Computed values

amorphous InGaZnO4, O atom (neighbours Zn at 1.92 Å (which has 4 O), In at 2.08 Å (5 O), In at 2.08 Å (5 O); 3.91 Å from the defect) at an O vacancy (charge 0; the missing O was bonded to 2 In and 2 Zn; nearest metals In at 1.4 Å, Zn at 1.8 Å, In at 2.4 Å, Zn at 2.8 Å and In at 3.8 Å) by r²SCAN ΔSCF (remark: not checked against measurements; a learned potential made the glass) → core-level O 1s binding-energy shift (relative to its element's mean in the defect-free film) -0.65 eV